Crystal & Symmetry & System & Theory & Result \\
\hline
trigonal Ca3MnGe4As2 & P-3m1, trigonal & - & DFT-r2SCAN & largest atomic moment 3.89 μB; magnetisation 0.00 T; size of the spin polarisation at Fermi level 0.00 %; lead of parallel spins over the best other order -329 meV per magnetic atom \\
monoclinic Ti2As2O7 & C2/c, monoclinic & spin-paired calculation & r²SCAN+U+rVV10 & density 4.43 g/cm³ \\
SrCuMn2O5 & P212121 & - & r²SCAN+U & density 5.42 g/cm³; energy above competing phases 88 meV/atom \\
Sr2LaGaS5 & P21/c & - & DFT-r2SCAN & calculated least direct gap 2.82 eV \\
cubic Nb3CrMn2C & Fd-3m, cubic & - & DFT-r2SCAN & calculated band gap 0.00 eV \\
rhombohedral Y2TiO2N2 & R3m, rhombohedral & (11-20) facet & DFT-r2SCAN & surface energy 1.33 J/m2 \\
cubic CsTlGe2Te3 & P2_13, cubic & - & r²SCAN+rVV10 & formation energy -0.32 eV/atom \\
hexagonal TiVN2 & P6_3/mmc, hexagonal & - & DFT-r2SCAN & shear modulus 160 GPa; Young's modulus 397 GPa \\